{"formula": "α-Al2O3", "sg": "No. 167", "case": "hafnium–vacancy complex (HfAl–VAl), most favourable atomic arrangement for each defect charge", "xc": "HSE", "remark": "not checked against measurements", "Ω_rel at q = 0 [Å³]": 13.0}